| formula | symmetry | theory | calculated onset above band gap [eV] | onset of direct absorption at 10 per μm [eV] | direct absorption at 589 nm [per μm] | efficiency of an ideal solar cell 0.5 μm thick by direct absorption [%] |
|---|---|---|---|---|---|---|
| Li2BaSe2 | #139 | r²SCAN shifted to the HSE06 gap | 0.35 | 3.82 | 0.00 | 4.7 |
| Li8SbS6 | R-3 | r²SCAN shifted to the HSE06 gap | 0.17 | 0.73 | 11 | 8.8 |
| Pt2RhO6 | #12 | r²SCAN+rVV10 shifted to the HSE06 gap | 0.19 | 1.38 | 12 | 27.3 |
| Rb2PbUSe4 | P2/m | r²SCAN+rVV10 shifted to the HSE06 gap | 0.38 | 2.87 | 0.00 | 10.6 |
| AlGePo | R-3m | r²SCAN+rVV10 shifted to the HSE06 gap | 0.71 | 2.43 | 6.7 | 13.1 |
| SrYAuSe3 | Cmcm | r²SCAN+rVV10 shifted to the HSE06 gap | 0.14 | 3.15 | 0.62 | 18.5 |
| Cs3RbRu2O8 | P-3m1 | r²SCAN shifted to the HSE06 gap | 0.02 | 3.59 | 0.00 | 5.2 |
| VAtO5 | #9 | r²SCAN+rVV10 shifted to the HSE06 gap | 0.03 | 2.86 | 0.00 | 8.5 |
| Tl3Re2NBr10 | I4/mmm | r²SCAN+rVV10 shifted to the HSE06 gap | 0.22 | 2.51 | 5.3 | 19.0 |
| AgRuO3 | #148 | r²SCAN shifted to the HSE06 gap | 0.01 | 1.64 | 17 | 30.0 |
| GdGePO | R-3m | r²SCAN+rVV10 shifted to the HSE06 gap | 0.76 | 1.97 | 12 | 12.3 |
| K2USnTe4 | #10 | r²SCAN+rVV10 shifted to the HSE06 gap | 0.37 | 2.24 | 8.1 | 22.7 |
| BaAg2GeSe2S2 | Fmm2 | r²SCAN+rVV10 shifted to the HSE06 gap | 1.26 | 2.99 | 0.064 | 5.8 |
| BeZnSi2As4 | #82 | r²SCAN shifted to the HSE06 gap | 0.78 | 2.91 | 0.22 | 11.2 |
| Sr3Ce2HfAs6 | #12 | r²SCAN+rVV10 shifted to the HSE06 gap | 0.56 | 1.37 | 46 | 14.7 |
| C14H32I4P2Se2 | #2 | r²SCAN+rVV10 shifted to the HSE06 gap | 0.62 | 3.46 | 0.00 | 2.8 |
| YInGa2S6 | #15 | r²SCAN shifted to the HSE06 gap | 0.20 | 3.41 | 0.00 | 11.3 |
| ordered Sb2Se1.5S1.5 | #26 | r²SCAN+rVV10 shifted to the HSE06 gap | 0.11 | 2.03 | 10 | 27.6 |
| KLiCdS2 | #156 | r²SCAN shifted to the HSE06 gap | 0.05 | 3.82 | 0.00 | 7.5 |
| FrCuZrS3 | #63 | r²SCAN shifted to the HSE06 gap | 0.05 | 2.62 | 2.3 | 27.5 |
| ScGeMoO6 | #102 | r²SCAN+U shifted to the HSE06 gap | 0.09 | 3.43 | 0.00 | 11.0 |
| Rb2Au2ZrTe4 | #21 | r²SCAN+rVV10 shifted to the HSE06 gap | 0.24 | 2.34 | 2.8 | 19.2 |
| Rb2US4 | I4/mmm | r²SCAN shifted to the HSE06 gap with spin–orbit coupling | 0.14 | 1.40 | 12 | 28.8 |
| CaCuAs | #194 | r²SCAN shifted to the HSE06 gap | 0.82 | 2.20 | 7.2 | 7.9 |